Calculated properties

Within rev-vdW-DF2, PbSiCSn (R3m) (at 4.5 GPa) is found to have a change in cell volume of -6.156 %.
Within rev-vdW-DF2, CrPC (No. 166) (at 3 GPa) is found to have a change in cell volume of -3.211 %.
Within PBE+D3(BJ), PbCdSSe (No. 187) (at 6 GPa) is found to have a change in cell volume of -14.96 %.
Mg2TiSiO6 (R3) (at 3 GPa) was studied in DFT-PBE, where its change in cell volume equals -1.664 %.
NbSiC<sub>2</sub> (No. 186) (at 12 GPa) was studied in DFT-PBE, where its change in cell volume equals -5.492 %.
Within DFT-r2SCAN, La<sub>2</sub>CH<sub>2</sub> (No. 119) (at 8 GPa) is found to have a change in cell volume of -20.02 %.
TiPbCSn (P3m1) (at 2 GPa) was studied in DFT-PBEsol, where its change in cell volume equals -2.642 %.
Within PBE+D3(BJ), AlBN<sub>2</sub> (No. 164) (at 6 GPa) is found to have a change in cell volume of -13.22 %.
Within DFT-PBE, HfTaC<sub>2</sub> (No. 123) (at 5 GPa) is found to have a change in cell volume of -1.700 %.
Within DFT-r2SCAN, matlockite (PbFCl) (at 1 GPa) is found to have a change in cell volume of -1.695 %.
Within DFT-PBEsol, Ga2PAs (P3m1) (at 3 GPa) is found to have a change in cell volume of -3.540 %.
Within r2SCAN+D3(BJ), Al<sub>2</sub>B<sub>4</sub>N<sub>5</sub>P (No. 156) (at 3 GPa) is found to have a change in cell volume of -8.893 %.
W<sub>4</sub>N<sub>3</sub> (No. 139) (at 4 GPa) was studied in DFT-r2SCAN, where its change in cell volume equals -1.111 %.
Within DFT-PBE, TaRuN<sub>2</sub> (No. 174) (at 1.5 GPa) is found to have a change in cell volume of -0.506 %.
Within DFT-r2SCAN, HfSi3C4 (P3m1) (at 15 GPa) is found to have a change in cell volume of -6.441 %.
Within DFT-PBE, Ca<sub>2</sub>F<sub>3</sub>Cl (No. 160) (at 2 GPa) is found to have a change in cell volume of -3.932 %.
Zr<sub>4</sub>Al<sub>3</sub>C<sub>6</sub> (No. 194) (at 10 GPa) was studied in DFT-r2SCAN, where its change in cell volume equals -4.295 %.
Ni2Ge (P63/mmc) (at 4.5 GPa) was studied in DFT-r2SCAN, where its change in cell volume equals -2.156 %.
GeGa<sub>2</sub>S<sub>4</sub> (No. 166) (at 8 GPa) was studied in rev-vdW-DF2, where its change in cell volume equals -11.29 %.
Within DFT-PBEsol, BaAl<sub>4</sub> (No. 139) (at 2 GPa) is found to have a change in cell volume of -3.367 %.
Within DFT-PBE, Pb<sub>3</sub>HfSn<sub>2</sub>O<sub>9</sub> (No. 123) (at 2.5 GPa) is found to have a change in cell volume of -1.567 %.
Within DFT-PBEsol, TiMoN<sub>2</sub> (No. 164) (at 10 GPa) is found to have a change in cell volume of -2.792 %.
Within DFT (LDA), La<sub>3</sub>Si<sub>2</sub> (No. 127) (at 3 GPa) is found to have a change in cell volume of -4.119 %.
Within DFT-r2SCAN, VNbSiN (No. 160) (at 3 GPa) is found to have a change in cell volume of -1.541 %.
Within rev-vdW-DF2, GePbCSn (No. 156) (at 1 GPa) is found to have a change in cell volume of -1.862 %.
SnSi<sub>4</sub>CGe<sub>4</sub> (No. 160) (at 6 GPa) was studied in DFT (LDA), where its change in cell volume equals -6.237 %.
GeSb<sub>2</sub>Se<sub>4</sub> (No. 119) (at 6 GPa) was studied in DFT-PBEsol, where its change in cell volume equals -8.289 %.
Within DFT-PBEsol, TaNb<sub>2</sub>P<sub>3</sub> (No. 139) (at 12 GPa) is found to have a change in cell volume of -5.643 %.
Within DFT (LDA), In<sub>2</sub>PSb (No. 156) (at 1 GPa) is found to have a change in cell volume of -1.717 %.
Co<sub>2</sub>PdNi<sub>2</sub> (No. 166) (at 20 GPa) was studied in DFT-PBEsol, where its change in cell volume equals -7.258 %.
HfZr<sub>2</sub>CN<sub>2</sub> (No. 156) (at 2 GPa) was studied in DFT-PBE, where its change in cell volume equals -0.800 %.
Si<sub>5</sub>C<sub>4</sub>Sn (No. 160) (at 3 GPa) was studied in rev-vdW-DF2, where its change in cell volume equals -2.532 %.